monoclinic BeZn2CdSeTe3 [Cm]
functional: SG4
hole effective mass mh* harmonically averaged over directions: 0.284 mₑ
energy of mixing ΔE_mix (reference states: BeZn3SeTe3 and BeCd3SeTe3, both in space group Cm): 10.68 meV/atom

tetragonal InBN2 [I-42d]
functional: LAK
remark: doubtful
hole effective mass mh* harmonically averaged over directions: 0.506 mₑ

trigonal Yb6O6Se2S [P-31m]
functional: EV93
hole effective mass mh* harmonically averaged over directions: 0.733 mₑ
median optical transition energy E_med: 7.537 eV

Cu3VSSe3 [R3m]
functional: LDA
hole effective mass mh* harmonically averaged over directions: 0.587 mₑ

orthorhombic Cd3ZnSTeSe2 [Amm2]
functional: HSE06
hole effective mass mh* harmonically averaged over directions: 0.281 mₑ
energy of mixing ΔE_mix (reference states: Cd3ZnSTe3 and Cd3ZnSSe3, both in space group Amm2): 25.07 meV/atom

trigonal BaPtTeO6 [P312]
functional: r²SCAN+rVV10
remark: doubtful
hole effective mass mh* harmonically averaged over directions: 3.756 mₑ

cubic ordered Mg0.75Cd0.25Se [P-43m]
functional: PBEsol
hole effective mass mh* harmonically averaged over directions: 0.415 mₑ
energy of mixing ΔE_mix (reference states: CdSe and MgSe, both in space group F-43m): 1.108 meV/atom

monoclinic AuAlS2 [P2/c]
functional: LDA
hole effective mass mh* harmonically averaged over directions: 0.351 mₑ

rhombohedral Cs2InBiI6 [R-3]
functional: BEEF-vdW
hole effective mass mh* harmonically averaged over directions: 0.139 mₑ

monoclinic CdHg3Ge2Te8 [C2]
functional: AM05
hole effective mass mh* harmonically averaged over directions: 0.198 mₑ

triclinic MgBeSi2AsP3 [P1]
functional: HSE06
hole effective mass mh* harmonically averaged over directions: 0.353 mₑ
energy of mixing ΔE_mix (reference states: MgBeSi2As4 and MgBeSi2P4, both in space group I-4): 3.377 meV/atom

triclinic ordered In0.25Al0.75As [P1]
functional: HSE06
hole effective mass mh* harmonically averaged over directions: 0.241 mₑ

orthorhombic BaLuAgS3 [Cmcm]
functional: PBEsol+U
hole effective mass mh* harmonically averaged over directions: 0.518 mₑ

monoclinic Nb3VO10 [Pm]
functional: r²SCAN+D3(BJ)
hole effective mass mh* harmonically averaged over directions: 2.120 mₑ

triclinic AlGa3Se2S2Te2 [P1]
functional: PBEsol
hole effective mass mh* harmonically averaged over directions: 0.460 mₑ
median optical transition energy E_med: 4.805 eV
energy of mixing ΔE_mix (reference states: Ga2SeSTe and Al2SeSTe, both in space group Cc): -3.041 meV/atom

monoclinic MgSb2F8 [C2/m], two-dimensional crystal, 2-layer stack
functional: r²SCAN+D3(BJ)
hole effective mass mh* harmonically averaged over directions: 2.405 mₑ

YInSnBr6 [P312]
functional: LDA
hole effective mass mh* harmonically averaged over directions: 1.138 mₑ

triclinic InSO3H [P-1]
functional: MS2
remark: doubtful
hole effective mass mh* harmonically averaged over directions: 1.904 mₑ

trigonal Sr3ZnTaNbO9 [P3m1]
functional: PBEsol
remark: doubtful
hole effective mass mh* harmonically averaged over directions: 0.818 mₑ

orthorhombic BaSrSn4O6 [Amm2]
functional: PBEsol
hole effective mass mh* harmonically averaged over directions: 0.247 mₑ

monoclinic AlInV2O8 [C2/m]
functional: HSE06
remark: doubtful
hole effective mass mh* harmonically averaged over directions: 1.953 mₑ

Cs2H2SSe [P-1]
functional: r²SCAN+D3(BJ)
remark: doubtful
hole effective mass mh* harmonically averaged over directions: 1.198 mₑ

rhombohedral Sn6B3O9Br2Cl [R3]
functional: LAK
hole effective mass mh* harmonically averaged over directions: 1.162 mₑ
energy of mixing ΔE_mix (reference states: Sn2BO3Br and Sn2BO3Cl, both in space group P321): 1.861 meV/atom

orthorhombic W2VReTe8 [Imm2]
functional: rev-vdW-DF2
hole effective mass mh* harmonically averaged over directions: 1.677 mₑ

rhombohedral Sr2MgV2O8 [R-3m]
functional: r2SCAN
remark: doubtful
hole effective mass mh* harmonically averaged over directions: 1.847 mₑ

monoclinic SrVSbO6 [Cm]
functional: MS2
remark: doubtful
hole effective mass mh* harmonically averaged over directions: 2.555 mₑ

monoclinic Ba4Ca5Se3Te6 [C2]
functional: r²SCAN+D4
hole effective mass mh* harmonically averaged over directions: 0.438 mₑ

rhombohedral ZrTeHI [R3m], two-dimensional crystal, 1L
functional: LDA
hole effective mass mh* harmonically averaged over directions: 0.711 mₑ

ScAgZrS4 [Imma]
functional: LDA
hole effective mass mh* harmonically averaged over directions: 0.321 mₑ

rhombohedral CaLaAsSe [R3m]
functional: BEEF-vdW
hole effective mass mh* harmonically averaged over directions: 0.643 mₑ

orthorhombic Na2MnBr2Cl2 [Pmm2]
functional: PBEsol
remark: doubtful
hole effective mass mh* harmonically averaged over directions: 1.965 mₑ

monoclinic Sb2ScBiSe3Te3 [Pm]
functional: r²SCAN+D3(BJ)
remark: doubtful
hole effective mass mh* harmonically averaged over directions: 0.718 mₑ